Computed values

Crystal & Space group & Theory & Result & measured \\
\hline
ScIrPdZn & F-43m & r2SCAN meta-GGA & 3d orbital population per Zn atom (occupied states) 10; zinc 3d band centre (filled states only, Fermi level at zero) -7.24 eV & - \\
BaAg6Al4 & P-6m2 & r2SCAN meta-GGA & absorption cross section per unit volume of a small sphere in water from 400 to 700 nm 22 μm²/μm³; absorption cross section per unit volume of a small sphere in water from 700 to 1350 nm 3.4 μm²/μm³ & - \\
CuAu3Zn2 & Cmmm & r2SCAN meta-GGA & ε′(633 nm) -15; absorptive part ε2 of the complex permittivity for 633 nm light 3.3 & - \\
TiPdAuZn & F-43m & r2SCAN meta-GGA & CIELAB lightness L* 74; redness (a*) -5; b* 4; CIE 1976 a,b chroma 7 & - \\
AgZn & Cmcm & r2SCAN meta-GGA & ΔHf -0.04 eV per atom & AgZn (β-brass (B2), Pm-3m): formation enthalpy -6.27 kJ/mol (298 K) \\
Rh2CoAl & P4/mmm & r2SCAN meta-GGA & nearest-neighbour Rh–Al distance 2.55 Å; nearest-neighbour Rh–Co distance 2.59 Å & - \\
Ag2Si2O5 & Pbcn & r2SCAN meta-GGA & mean atomic volume 14.0 Å^3/atom & - \\
Rb2UBr5 & Pnma & r2SCAN+U & average Rb Bader charge 0.86 e; average U Bader charge 2.04 e; average Br Bader charge -0.75 e & - \\